Calculated properties

[HSE06 hybrid DFT] Pd5Ag4 (I4/mmm), Ag_Pd⁰ center (next to 6 Ag and 6 Pd), 27-atom cell, Ag-rich growth conditions (remark: doubtful: it includes the strain energy of another functional's geometry): defect formation energy = -0.21 eV
[r²SCAN+SOC] Hg3S2Se (Cm), v_Hg⁰ center (next to 2 S and 2 Se), 36-atom simulation cell, with respect to the elemental phases (remark: doubtful: it includes the strain energy of another functional's geometry): defect formation energy = 2.40 eV
[r2SCAN meta-GGA] Ti4WAl2C3 (R3m), v_Al⁰ center (next to 6 Al and 6 Ti), 40-atom simulation cell, with respect to the elemental phases: defect formation energy = 3.19 eV
[optB88-vdW] Ti6Rh7Al16 (Fm-3m), v_Al⁰ center (9-fold site), 29-atom simulation cell, with respect to the elemental phases (remark: doubtful: it includes the strain energy of another functional's geometry): defect formation energy = 2.47 eV